DFT results

NaAuO2 (C2/m) was studied in PW91, where its average electron effective mass equals 0.68 m₀.